First-principles data

Compound, Space group, Case, Theory, MLIP energy barrier for oxygen migration via the vacancy mechanism [eV]
alpha-strontium monouranate, -, "ion: O, by: vacancy", the learned potential PET-OMat (on structures that it relaxed and DFT didn't), 0.06
strontium magnesium tantalate, P-3c1, "ion: O, by: vacancy, directions: 1", a learned potential (on structures that it relaxed and DFT didn't), 0.59